monoclinic Nb3InO9 (No. 4) by r2SCAN -> effective hole mass parallel to b 3.4 m₀, hole effective mass at 22° from the a axis 4.7 m₀, hole mass along an axis tilted 8° from [101] 18 m₀
rhombohedral Sc2SbSe (No. 166) by r2SCAN -> wavelength of the reflectance dip 600 nm, reflectance R(λ_dip) 32 %
Ba2YS3 (P-3m1) by r2SCAN+rVV10 -> unscreened free-electron (Drude) plasma energy 3.12 eV, smallest principal value of unscreened ħω_p 1.87 eV, lowest plasmon energy 1.67 eV, interband threshold energy E_ib 0.33 eV, spectral width of the transmission window above the plasmon 1.68 eV, solar-weighted absorptance of an optically thick sample 62 %
orthorhombic Au4MgPu3 (No. 47) by r2SCAN -> average atomic basin volume of plutonium from Bader analysis 21.4 Å3, average atomic basin volume of magnesium from Bader analysis 6.2 Å3, average atomic basin volume of gold from Bader analysis 26.9 Å3
rhombohedral In6Ca13F43 (No. 146) by r2SCAN -> d_NN(In–F) 2.14 Å, d_NN(Ca–F) 2.29 Å
V4Fe (C2/m) by r2SCAN -> V 3d partial density of states at the Fermi level per eV per V atom 0.81, Fe 3d partial density of states at the Fermi level per eV per Fe atom 0.39
tetragonal GaPd6V (No. 123) by r2SCAN -> 3d orbital population per V atom (occupied states) 3.6, barycentre of the filled part of the V 3d band referenced to the Fermi energy -1.99 eV, 4d orbital population per Pd atom (occupied states) 9.3, barycentre of the filled part of the Pd 4d band referenced to the Fermi energy -2.95 eV, 4s orbital population per Ga atom (occupied states) 1.3, barycentre of the filled part of the Ga 4s band referenced to the Fermi energy -6.38 eV
TiSbS2 (C2/c) by r2SCAN -> wavelength of the reflectance dip 410 nm, reflectance R(λ_dip) 34 %
monoclinic La2AsN (No. 13) by r2SCAN+rVV10 shifted to the HSE06 gap -> long-wavelength index of refraction 3.27, ε_∞ 10.7, index of refraction n for 589 nm light 3.45, optical birefringence (λ → ∞) 0.215, optical anisotropy Δn (589 nm) 0.550, absorption threshold for vertical transitions at α = 1 μm⁻¹ 0.79 eV
monoclinic P4O8 (No. 15) by HSE06 -> calculated smallest direct gap 5.65 eV, calculated energy gap including spin-orbit interaction 5.63 eV
triclinic Zn2Ag2Ba (No. 2) by r2SCAN -> formation energy -0.18 eV atom⁻¹
hexagonal GeI2 (No. 186) by r2SCAN+rVV10 -> EFG V_zz (Ge) 0.44 ×10²¹ V/m², quadrupole asymmetry parameter for germanium 0.00, size of the Ge NMR quadrupolar coupling C_Q 2.11 MHz, highest Ge NQR frequency 0.351 MHz
orthorhombic Sn4OS3 (No. 31) by r2SCAN+rVV10 -> average Sn Bader charge 1.08 e, average O Bader charge -1.31 e, average S Bader charge -1.01 e
tetragonal TaTiRa2O6 (No. 139) by r2SCAN+U -> volume per atom 14.2 Å3/atom
Y4Ga3Sn (Imm2) by r2SCAN -> formation energy -0.78 eV atom⁻¹
orthorhombic SnSc2O (No. 62) by r2SCAN -> bulk modulus B 80 GPa
rhombohedral TbLiSe2 (No. 166) by r2SCAN -> average Li Bader charge 0.91 e, average Tb Bader charge 1.88 e, average Se Bader charge -1.39 e
Ni(IO3)2·4H2O (P21/c) by r2SCAN+rVV10 shifted to the HSE06 gap -> index of refraction along b at a wavelength of 589 nm 1.75, principal refractive index at 589 nm (21° from a) 1.79, index of refraction at 589 nm for light polarized 31° from the c-axis 1.84
CuMnRuO6 (C2/c) by r2SCAN+U -> formation energy -1.17 eV atom⁻¹
orthorhombic SnAg2SiS4 (No. 31) by r2SCAN -> bulk modulus B 45 GPa
rhombohedral AmCsSe2 (No. 166) by r2SCAN+rVV10 -> EFG V_zz (Cs) -13.2 ×10²¹ V/m², quadrupole asymmetry parameter for cesium 0.00, size of the Cs NMR quadrupolar coupling C_Q 1.10 MHz, highest Cs NQR frequency 0.235 MHz, EFG V_zz (Se) 2.08 ×10²¹ V/m², quadrupole asymmetry parameter for selenium 0.00
trigonal TaFrTeO6 (No. 149) by r2SCAN -> volume per atom 18.8 Å3/atom
Ca2Pt3AuZn4 (P-4m2) by r2SCAN -> ρλ along the worst axis 17.1 ×10⁻¹⁶ Ω m²
K5IBr4 (I4/mmm) by r2SCAN+rVV10 -> calculated smallest direct gap 4.58 eV, calculated energy gap including spin-orbit interaction 4.28 eV